Calculated properties

Calculations on an added C atom (bonded to 1 C at 1.37 Å and 2 Si at 1.78 to 1.81 Å; 4.2 Å into the 4H-SiC from the interface at the Si face (0001) of 4H-SiC) at interstitial C (charge 0; spin moment 2 μB; 4.2 Å into the 4H-SiC from the interface at the Si face (0001) of 4H-SiC) in a stack of 4H-SiC with SiO2 films on its polar faces with hybrid DFT (HSE06) (remark: one small model of the interface) yield a C IAO charge (ground state) of -0.61 e.